monoclinic ordered W₀.₅Mo₀.₅Te₁.₅Se₀.₅ (Pm) by optB86b-vdW → magnetic moment 0.0 μ_B/atom
monoclinic Bi1 K1 P2 Se6 (P2₁) by r²SCAN+rVV10 → magnetic moment 0.0 μ_B/atom
rhombohedral B4 Lu3 Y1 (R-3m) by DFT (r2SCAN) (remark: the magnetic order is undecided) → magnetic moment 0.0 μ_B/atom
InAlHfS5 (P-3m1) by r²SCAN+rVV10 → magnetic moment 0.0 μ_B/atom
tetragonal Ac1 In5 Rh1 (P4/mmm) by DFT (r2SCAN) → magnetic moment 0.0 μ_B/atom
beta-Mg₂Si by r²SCAN+rVV10 → magnetic moment 0.0 μ_B/atom
hexagonal Al3 B1 C3 (P6₃/mmc) by DFT (r2SCAN) → magnetic moment 0.0 μ_B/atom
tetragonal Cd1 H2 Rh2 (I4/mmm) by DFT (r2SCAN) → magnetic moment 0.0 μ_B/atom
orthorhombic Ir15 Li2 Mo3 (Cmcm) by DFT (PBEsol) → magnetic moment 0.0 μ_B/atom
hexagonal Hf1 N2 Nb1 (P6₃/mmc) by DFT (r2SCAN) → magnetic moment 0.0 μ_B/atom
cubic H3 Ni1 Th1 (Pm-3m) by DFT (r2SCAN) → magnetic moment 0.0 μ_B/atom
tetragonal O8 Th3 Zr1 (I-42m) by DFT (r2SCAN) → magnetic moment 0.0 μ_B/atom